{"formula": "tetragonal AgZn2AlSe4", "sg": "I-42m, No. 121", "xc": "HISS", "theoretical widest DOS gap near the Fermi level EF [eV]": 2.659, "theoretical energy gap between occupied and unoccupied states [eV]": 2.659}